Simulation summary

TaW2Sn (Ama2) by vdW-DF-cx (remark: doubtful: it includes the strain energy of another functional's geometry) → heat of formation 0.2 eV per atom
BaPtAuAsSb (P4/nmm) by PET-OMat-S (machine-learned potential) → heat of formation -0.7 eV per atom
InSbSe (Pm) by rVV10 → heat of formation -0.3 eV per atom
NbIr4Al5 (P4/mmm) by r²SCAN → heat of formation -0.9 eV per atom
Ti3MoZn2 (Cmmm) by r2SCAN+SOC → heat of formation -0.2 eV per atom
MgLaPd2Al (P4/nmm) by r²SCAN → heat of formation -0.8 eV per atom
LaAuInGa2 (Imm2) by r²SCAN → heat of formation -0.7 eV per atom
La4PdPS2 (P2/m) by MS1 → heat of formation -1.7 eV per atom
MgScGaSe4 (P222) by LDA → heat of formation -1.0 eV per atom
Sc3CF3 (R-3), nanosheet, 1 layer thick by r2SCAN+D3(BJ)-ATM → heat of formation -2.7 eV per atom
VRuAg2 (P4/nmm) by r2SCAN+SOC (remark: doubtful: it includes the strain energy of another functional's geometry) → heat of formation -0.1 eV per atom
Mg5Sc4 (I4/mmm) by HSE06 → heat of formation 0.0 eV per atom
PbBi2S4 (R-3m), nanosheet, 1 layer thick by BEEF-vdW → heat of formation -0.5 eV per atom
Mg8TaNb3O18 (P3) by GGA-PBEsol → heat of formation -2.9 eV per atom
MgLu3Rh3ZnCu (Pm) by GGA-PBEsol → heat of formation -0.6 eV per atom
HfAlC2 (P4/mmm) by HSE06 (remark: doubtful: it includes the strain energy of another functional's geometry) → heat of formation 0.0 eV per atom